DFT results

Compound & Symmetry & System & Theory & Remark & Result \\
\hline
OH-terminated a-WO$_{3}$ (4.1 OH/nm²) as a model for tungsten native oxide & - & MoCl5 adsorbed on a full inhibitor layer of (dimethylamino)trimethylsilane (bound by SiMe3(NMe2) + H* → SiC3H9* + C2H7N; 2.7 per nm²), less one molecule per cell,, 10 Pa gas pressure, 1.46 nm² cell & transition-state theory on rev-vdW-DF2//r²SCAN+rVV10 & not checked against measurements; one patch of a glass that a learned potential made; with estimated vibrations & log10 of the equilibrium fractional coverage by the intact molecule, ignoring reactions (400 °C) -8.6 \\
beta-Si3N4 & P63/m & Ti on Si's site, net spin 0 μB at charge 0 and 1 μB at charge -1 & r2SCAN & such values missed their lab check & emission width at 0 K (electron capture at charge 0) 0.55 eV; emission width at 0 K (hole capture at charge -1) 0.56 eV \\
gas-phase dissociative ionization e⁻ + MeCp → C5H4 (SMILES [C]1C=CC=C1) + CH3⁺ + 2 e⁻ & - & parent molecule: methylcyclopentadienyl radical & B2GP-PLYP-D3(BJ)//ωB97X-D3(BJ) & not checked against measurements & thermochemical threshold energy at 0 K 14.23 eV \\
a-InGaZnO$_{4}$ obtained at a quenching rate of 3 K ps⁻¹ & - & O atom (bonded to 1 In, 1 Ga and 2 Zn; 3.68 Å from the defect) at an O vacancy (charge +2; the missing O was bonded to 1 In, 1 Ga and 2 Zn; nearest metals Zn at 1.8 Å, Zn at 1.8 Å, Ga at 2.7 Å, In at 3.0 Å and Zn at 3.0 Å) & r2SCAN & not checked against measurements; a learned potential made the glass; includes a lasting rearrangement of the glass; without the cell's charged background, about 0.2 eV higher per unit of positive charge; with the core hole its sign may differ & initial-state O 1s binding-energy shift (relative to its element's mean in the defect-free film) 0.55 eV; initial-state O 1s binding-energy shift (relative to the same atom without the defect) 0.16 eV \\
NH$_{2}$/NH$_{3}$-terminated AlN(0001), with NH$_{2}$ on 3/4 and NH$_{3}$ on 1/4 of the topmost Al atoms & - & reaction N-H* + Hf(NMe2)4 → N-Hf(NMe2)3* + HNMe2 (Hf(NMe2)4 = tetrakis(dimethylamido)hafnium), 10 Pa gas pressure, 1.00 nm² cell & transition-state theory on rev-vdW-DF2//r²SCAN+rVV10 & this method missed its lab check on sticking probabilities; crowded by its periodic images; the polar slab has an unscreened field & Arrhenius activation energy of the reaction from the adsorbed state (250 °C) 0.70 eV; log10 of the rate constant of the reaction from the adsorbed state in s⁻¹ (250 °C) 4.4; log10 of the reaction probability per collision (250 °C) -10.8 \\
seventh transition state in the aqueous cleavage of the Si-N bond of Si(NH2)F2-NHSiH3 (a cluster model of silicon nitride) by water (helped by H3PO4) & - & 3 further explicit waters, etchant at 1 mol/L, associative path; at this point: H transfer & ωB97M-V/SMD//B3LYP-D4 & - & Si-N Wiberg bond order (bond to the leaving group) 0.45; intrinsic atomic orbital charge on the central Si 1.88 e; intrinsic atomic orbital charge on the leaving N -0.92 e \\
model SiOCH: methylated a-SiO$_{2}$, 2.8 Si-CH$_{3}$ nm⁻², 1.4 OH nm⁻² & - & MoCl5 adsorbed on a full inhibitor layer of butylphosphonic acid (bound by BuPO3H2 + OH* → PC4H10O3* + H2O; 0.7 per nm²), 10 Pa gas pressure, 1.45 nm² cell & transition-state theory on optB88-vdW//r²SCAN+rVV10 & not checked against measurements; one patch of a glass that a learned potential made; the slab may have a lower form; with estimated vibrations & log10 of the equilibrium fractional coverage by the intact molecule, ignoring reactions (400 °C) -3.1 \\
trigonal NaCu$_{4}$S$_{4}$ & P$\bar{3}$m1 & at the r2SCAN equilibrium geometry & LAK + Boltzmann transport with a constant mean free path & the same calculation in r2SCAN missed its lab check; so anisotropic that a polycrystal's value can lie far from the mean; numerically unsure, as it hardly conducts in one direction & ordinary weak-field Hall coefficient at 295 K (negative if electron-like) (field along a) 6.75 ×10⁻¹⁰ m³/C; ordinary weak-field Hall coefficient at 295 K (negative if electron-like) (field along c) 10.1 ×10⁻¹⁰ m³/C; ordinary weak-field Hall coefficient at 295 K (negative if electron-like) (averaged over directions) 7.87 ×10⁻¹⁰ m³/C \\
reaction Mo((CH3)3CN)2(N(CH3)2)2* → Mo(CH3C(CH2)(CH3)N)((CH3)3CN)(N(CH3)2)2* + H* on Si-terminated hexagonal MoSi2(10-11) & - & - & RPBE//rev-vdW-DF2 & this method puts whole depositions too far uphill & reaction energy (each species adsorbed separately) 0.09 eV \\
GeO$_{2}$/Ge(001) interface with a nearby oxygen vacancy & - & 2.5 Å from interface 2 in a-GeO$_{2}$, coordinated by 2 Ge & HSE06 & one site in one model; one charge is only metastable; not converged with the cell's size; this method missed its lab check & transition level above valence band of Ge (+2/+1) -0.86 eV; transition level below conduction band of Ge (+2/+1) 1.53 eV; transition level above valence band of amorphous GeO2 (+2/+1) 2.38 eV; transition level below conduction band of amorphous GeO2 (+2/+1) 2.81 eV; transition level above valence band of Ge (+1/0) -0.67 eV; transition level below conduction band of Ge (+1/0) 1.34 eV \\
one Nb atom on free-standing graphene with a six-atom hole (one ring) whose 6 rim atoms each carry one F & - & - & RPBE on r²SCAN+rVV10 geometries & the same calculation in r2SCAN+rVV10 missed its lab check; a lower state that displaces an atom of the sheet isn't counted & binding energy (at its deepest site, against the free atom, positive if bound) 1.14 eV; energy relative to an adatom on the pristine sheet (at its deepest site) -0.41 eV \\
[Fe(C$_{2}$H$_{6}$O$_{7}$P$_{2}$)(OH)(H$_{2}$O)$_{3}$] in water & - & octahedral, sextet, ligand bound by 2 phosphoryl O, protonated at alcohol O and phosphoryl O ×2; ligand, in any protonation state: 1-hydroxyethane-1,1-diphosphonate & ωB97M-V/SMD//B3LYP-D4 with 12 explicit outer waters & - & total intrinsic atomic orbital charge on the outer waters 0.14 e \\
Ga$_{2}$O$_{3}$ in the amorphous phase & - & Ga atom (with a share of the trapped electrons; neighbours O at 1.88, 1.91 and 1.95 Å; nearest metal Ga at 2.51 Å; 3.58 Å from the defect) at interstitial H (charge -1; as a hydroxyl; nearest metals Ga at 2.4 Å, Ga at 2.6 Å, Ga at 2.7 Å, Ga at 2.8 Å and Ga at 2.9 Å) & r2SCAN & not checked against measurements; a learned potential made the glass; metals trap two of the electrons, and in HSE06 such forms are almost never as stable as charge +1; includes a lasting rearrangement of the glass; without the cell's charged background, about 0.2 eV higher per unit of positive charge; with the core hole its sign may differ & initial-state Ga 1s binding-energy shift (relative to its element's mean in the defect-free film) 0.20 eV; initial-state Ga 1s binding-energy shift (relative to the same atom without the defect) 0.34 eV \\
amorphous TiO$_{2}$ surface with an OH density of 4.1 nm⁻² & - & reaction [C2H3O2]* + HfCl4 → Cl* + [C2H3O2]HfCl3* at a full inhibitor layer of acetic acid (bound by AcOH + OH* → C2H3O2* + H2O; 4.1 per nm²), less one molecule per cell,, cell footprint 1.46 nm² & optB88-vdW//r²SCAN+rVV10 & not checked against measurements; one patch of a glass that a learned potential made & transition-state energy (relative to the separated reactants) -0.36 eV; activation barrier (from the adsorbed state) 0.82 eV; reaction energy (from the separated reactants to the adsorbed products) -1.46 eV \\
reaction 1/2 [IrCl3]2(g) + 5/4 SiH3Cl(g) → IrSi(s) + 1/4 SiHCl3(g) + 7/2 HCl(g) & - & - & rev-vdW-DF2 & this method missed its lab check, putting depositions too far uphill & electronic reaction energy -3.09 eV; reaction free energy with each gas at 1 bar (200 °C) -4.29 eV; reaction free energy with each gas at 1 bar (300 °C) -4.53 eV; reaction free energy with each gas at 1 bar (400 °C) -4.77 eV \\
gas-phase dissociative electron attachment e⁻ + Ti(OtBu)3 → Ti(OtBu)2 + OtBu⁻ & - & - & B2GP-PLYP-D3(BJ)//ωB97X-D3(BJ) & not checked against measurements & thermochemical threshold energy at 0 K 3.01 eV \\